{"compound": "K3MnInCl6", "space_group": "R-3m", "method": "r2SCAN+U+rVV10", "net spin moment [Bohr magnetons per atom]": 0.00}
{"compound": "Ba(OH)Br·2H₂O", "space_group": "P4/nmm", "method": "r2SCAN+rVV10", "net spin moment [Bohr magnetons per atom]": 0.00}
{"compound": "Co₂AsO₄F", "space_group": "I4₁/amd", "method": "r2SCAN+rVV10", "net spin moment [Bohr magnetons per atom]": 0.00}
{"compound": "lithium chromium ruthenium oxide Li₂Cr₃RuO₈", "space_group": "P4₃32", "method": "r2SCAN+U", "remark": "the magnetic order is undecided", "net spin moment [Bohr magnetons per atom]": 0.43}